DFT results

Q: What does optB88-vdW//rev-vdW-DF2 give for *CCHCHCCHC(C)O → *CCHCHCCHCC + *O over Rh(211) (remark: not checked against measurements)?
A: The surface reaction energy ΔE, each adsorbate in its own cell is -0.22 eV.